- monoclinic ordered Ga0.125Al0.875N (Cm), As_Al, ordered alloy, substitution at a 2a site surrounded by 4 nitrogen atoms on average 1.90 Å away, grown to best favour this substitution, with arsenic and aluminum chemical potentials of -0.64 and -2.23 eV referenced to the pure elements: r2SCAN with HSE06 band edges (remark: not checked against measurements) charge-state +2 formation energy (EF at the VB maximum) -1.25 eV, charge-state +1 formation energy (EF at the VB maximum) 2.05 eV, charge-state 0 formation energy (EF at the VB maximum) 5.03 eV, charge-state -1 formation energy (EF at the VB maximum) 9.57 eV, charge-state -2 formation energy (EF at the VB maximum) 14.16 eV, defect formation energy E^f for a mid-gap Fermi level 3.98 eV
- zinc-blende InSb, Cu_i, growth conditions chosen to minimise the dopant's formation energy, Cu chemical potential 0 eV referenced to the element: r2SCAN+rVV10 with HSE06 band edges (remark: an unsure finite-size correction; a lower state may be missing; not checked against measurements) charge-state +1 formation energy (EF at the VB maximum) 0.81 eV, defect formation energy E^f for a mid-gap Fermi level 0.99 eV
- monoclinic O3 W1 (P21/c), Na_i, growth conditions chosen to minimise the dopant's formation energy, Na chemical potential -2.71 eV referenced to the element: r2SCAN with HSE06 band edges (remark: a lower state may be missing; not checked against measurements) charge-state +1 formation energy (EF at the VB maximum) -2.63 eV, defect formation energy E^f for a mid-gap Fermi level -1.07 eV
- bromellite (BeO), H_O, under the most favourable growth conditions for the dopant, Δμ_H = -0.71 eV and Δμ_O = -5.95 eV relative to the elemental phases: r2SCAN with HSE06 band edges (remark: not checked against measurements) charge-state +1 formation energy (EF at the VB maximum) -3.32 eV, charge-state 0 formation energy (EF at the VB maximum) 4.16 eV, charge-state -1 formation energy (EF at the VB maximum) 11.12 eV, defect formation energy E^f for a mid-gap Fermi level 1.46 eV
- zinc-blende SiC, Ti_C, each chemical potential set to the energy per atom of the pure element: HSE06 (remark: a lower state may be missing; a hybrid suits this metal reservoir poorly; not checked against measurements) charge-state +1 formation energy (EF at the VB maximum) 5.19 eV, charge-state 0 formation energy (EF at the VB maximum) 7.24 eV
- zinc-blende GaP (F-43m), interstitial Co, in the growth that favours it most, with chemical potentials relative to the elements of -0.28 eV for Co: r2SCAN with HSE06 band edges (remark: a lower state may be missing; the defect may not keep this charge in a larger cell; an unsure finite-size correction; not checked against measurements) charge-state +3 formation energy (EF at the VB maximum) 2.23 eV
- triclinic ordered Hf0.5Zr0.5O2 (P-1), Ge_Zr, chemically ordered alloy, growth conditions giving the lowest formation energy, Δμ(Ge) = -3.38 eV, Δμ(Zr) = -9.04 eV with respect to elemental Ge and Zr: r2SCAN with HSE06 band edges (remark: not checked against measurements) charge-state +2 formation energy (EF at the VB maximum) -0.07 eV, charge-state 0 formation energy (EF at the VB maximum) 1.45 eV, charge-state -1 formation energy (EF at the VB maximum) 5.32 eV, charge-state -2 formation energy (EF at the VB maximum) 8.84 eV, defect formation energy E^f for a mid-gap Fermi level 1.45 eV
- α-quartz SiO2 (P3221), C on Si's site, in the growth that favours it most, with chemical potentials relative to the elements of -1.89 eV for C and -6.86 eV for Si: r2SCAN with HSE06 band edges + a polaron self-interaction correction (remark: not checked against measurements) charge-state +1 formation energy (EF at the VB maximum) 0.06 eV
- c-BN, Co_i, growth conditions chosen to minimise the dopant's formation energy, Co chemical potential 0 eV referenced to the element: r2SCAN with HSE06 band edges (remark: a lower state may be missing; not checked against measurements) charge-state +1 formation energy (EF at the VB maximum) 9.61 eV, charge-state 0 formation energy (EF at the VB maximum) 13.25 eV, charge-state -1 formation energy (EF at the VB maximum) 17.15 eV, defect formation energy E^f for a mid-gap Fermi level 12.50 eV
- c-In2O3, F_i, growth conditions chosen to minimise the dopant's formation energy, F chemical potential -2.84 eV referenced to the element: r2SCAN with HSE06 band edges (remark: a lower state may be missing; not checked against measurements) charge-state +1 formation energy (EF at the VB maximum) 2.76 eV, charge-state -1 formation energy (EF at the VB maximum) 3.50 eV, defect formation energy E^f for a mid-gap Fermi level 2.20 eV
- zinc-blende AlAs (F-43m), N_As, under the most favourable growth conditions for the dopant, Δμ_N = -3.26 eV and Δμ_As = -1.25 eV relative to the elemental phases: r2SCAN with HSE06 band edges (remark: not checked against measurements) charge-state 0 formation energy (EF at the VB maximum) 2.26 eV, charge-state -1 formation energy (EF at the VB maximum) 4.53 eV, charge-state -2 formation energy (EF at the VB maximum) 7.18 eV, defect formation energy E^f for a mid-gap Fermi level 2.26 eV
- zinc-blende AlP (F-43m), Zn_i, growth conditions chosen to minimise the dopant's formation energy, Zn chemical potential 0 eV referenced to the element: r2SCAN with HSE06 band edges (remark: a lower state may be missing; not checked against measurements) charge-state +2 formation energy (EF at the VB maximum) -0.47 eV, charge-state 0 formation energy (EF at the VB maximum) 2.97 eV